DFT results

TiHfCN [P4/mmm] (+1% biaxial strain in the (001) plane) was studied in AM05, where its electronic density of states near the Fermi level (within about 0.2 eV) equals 0.282 states/eV per atom and its mean Fermi speed equals 6.912 10⁵ m/s.
Fe3CoB4 [Pm] (-1% uniaxial strain along [001]) was studied in LDA, where its electronic density of states near the Fermi level (within about 0.2 eV) equals 0.700 states/eV per atom, its degree of spin polarisation around EF equals -65.29 % and its max. atomic spin moment ms equals 1.489 μ_B.
W2MoCo [Fm-3m] (+1.6% uniaxial strain along [111]) was studied in PBEsol, where its electronic density of states near the Fermi level (within about 0.2 eV) equals 1.005 states/eV per atom, its degree of spin polarisation around EF equals -18.78 %, its max. atomic spin moment ms equals 1.135 μ_B, its ΔE vs. the undeformed cell equals 3.734 meV per atom and its axial stress under uniaxial loading (tensile positive) equals 5.151 GPa.
PbSiGe2 [Pmm2] (-1.6% uniaxial strain along [100]) was studied in PBEsol, where its electronic density of states near the Fermi level (within about 0.2 eV) equals 0.086 states/eV per atom, its ΔE vs. the undeformed cell equals 1.881 meV per atom and its axial stress under uniaxial loading (tensile positive) equals -1.340 GPa.
Within r2SCAN+rVV10, CoNiGeSi [P2_1] (-1.5% biaxial strain in the (010) plane, other dimensions held) is found to have an electronic density of states near the Fermi level (within about 0.2 eV) of 0.428 states/eV per atom.
Within PBEsol, PdZr3Ni2Si3 [P3m1] is found to have an electronic density of states near the Fermi level (within about 0.2 eV) of 0.566 states/eV per atom.
Within r²SCAN, alpha-Sr2VO4 is found to have an electronic density of states near the Fermi level (within about 0.2 eV) of 0.297 states/eV per atom, a degree of spin polarisation around EF of 97.78 % and a max. atomic spin moment ms of 1.004 μ_B.
Within WC, InBP2 [P-4m2] (+4.5% biaxial strain in the (001) plane) is found to have an electronic density of states near the Fermi level (within about 0.2 eV) of 0.079 states/eV per atom.
Within RPBE, bcc Au is found to have an electronic density of states near the Fermi level (within about 0.2 eV) of 0.296 states/eV per atom and a mean Fermi speed of 13.62 10⁵ m/s.
BaAl2SnO6 [P4/mmm] was studied in PBEsol (remark: doubtful), where its electronic density of states near the Fermi level (within about 0.2 eV) equals 0.156 states/eV per atom.
Within PBE+D3(BJ), SrGa4 [I4/mmm] is found to have an electronic density of states near the Fermi level (within about 0.2 eV) of 0.210 states/eV per atom.
Within PBE, LaScSb [I4/mmm] is found to have an electronic density of states near the Fermi level (within about 0.2 eV) of 1.475 states/eV per atom.
MgCdB2C2 [Pmm2] was studied in PBEsol, where its electronic density of states near the Fermi level (within about 0.2 eV) equals 0.172 states/eV per atom.
ordered Ge0.75Sn0.25 [R3m] (+3% uniaxial strain along [11-20], other dimensions held) was studied in PBE, where its electronic density of states near the Fermi level (within about 0.2 eV) equals 0.090 states/eV per atom, its ΔE vs. the undeformed cell equals 6.830 meV per atom and its axial stress under uniaxial loading (tensile positive) equals 2.734 GPa.
Within r²SCAN, C15 LaNi2 is found to have an electronic density of states near the Fermi level (within about 0.2 eV) of 0.552 states/eV per atom.
CoNi2Si6 [P-3m1] (-2.4% uniaxial strain along [0001]) was studied in PBEsol, where its electronic density of states near the Fermi level (within about 0.2 eV) equals 0.171 states/eV per atom and its axial stress under uniaxial loading (tensile positive) equals -8.078 GPa.